Simulation summary

Calculations on ordered AlP0.8As0.2 (Imm2) (4 GPa) with r²SCAN yield a largest Al–ligand distance in the first coordination shell of 2.412 Å and a (V − V0)/V0 of -4.087 %.

Calculations on InAl2N3 (Imm2) with r²SCAN yield a largest Al–ligand distance in the first coordination shell of 1.916 Å.

Calculations on Al3N2P (Imm2) ((001) in-plane biaxial strain of +1.6%) with r²SCAN yield a largest Al–ligand distance in the first coordination shell of 1.965 Å and a strain along the (001) plane normal of -1.855 %.

Calculations on YCoAl2 (Cmcm) (+1.5% uniaxial strain along [100]) with r²SCAN yield a largest Al–ligand distance in the first coordination shell of 2.780 Å and an average transverse strain of -0.529 %.

With r²SCAN, we obtain for ordered AlP0.75As0.25 (Amm2) ((010) in-plane biaxial strain of -3%) a largest Al–ligand distance in the first coordination shell of 2.416 Å and a strain along the (010) plane normal of 2.030 %.

Calculations on GaAlPSb (Pmm2) with r²SCAN yield a largest Al–ligand distance in the first coordination shell of 2.619 Å.

With r²SCAN, we obtain for intermetallic NiAl3 (C2/m) (+2% uniaxial deformation along [100]) a largest Al–ligand distance in the first coordination shell of 2.879 Å and an average transverse strain of -0.782 %.

Calculations on ordered AlAs0.75Sb0.25 (Pmm2) ((001) in-plane biaxial strain of +1%) with r²SCAN yield a largest Al–ligand distance in the first coordination shell of 2.650 Å and a strain along the (001) plane normal of -0.961 %.

Calculations on Al4SiGe3P4 (Cm) ((001) in-plane biaxial strain of +2%) with r²SCAN yield a largest Al–ligand distance in the first coordination shell of 2.543 Å and a strain along the (001) plane normal of -1.030 %.

Calculations on AlBN2 (Pc) (+0.5% uniaxial deformation along [001]) with r²SCAN+rVV10 yield a largest Al–ligand distance in the first coordination shell of 1.945 Å and an average transverse strain of -0.119 %.

With r²SCAN, we obtain for Al4GeO8 (C2/m) (+2% uniaxial deformation along [100]) a largest Al–ligand distance in the first coordination shell of 2.034 Å and an average transverse strain of -0.483 %.

Calculations on indium aluminum gallium selenide (In2AlGaSe6) (P1) (2 GPa) with r²SCAN yield a largest Al–ligand distance in the first coordination shell of 2.434 Å and a (V − V0)/V0 of -5.933 %.

With r²SCAN, we obtain for GaAlInB2N5 (Cm) ((001) in-plane biaxial strain of -1.6%) a largest Al–ligand distance in the first coordination shell of 1.900 Å and a strain along the (001) plane normal of 1.169 %.

With r²SCAN, we obtain for Ca2Mg2Au4AlGa (C222) (-1.5% biaxial strain in the (010) plane) a largest Al–ligand distance in the first coordination shell of 2.917 Å and a strain along the (010) plane normal of 1.614 %.

With HSE06, we obtain for Al4GeHfO10 (Amm2) (10 GPa) a largest Al–ligand distance in the first coordination shell of 2.123 Å and a (V − V0)/V0 of -4.509 %.

Calculations on intermetallic Ta2AlCo5 (C222) (+1.2% uniaxial deformation along [100]) with r²SCAN yield a largest Al–ligand distance in the first coordination shell of 2.752 Å and an average transverse strain of -0.271 %.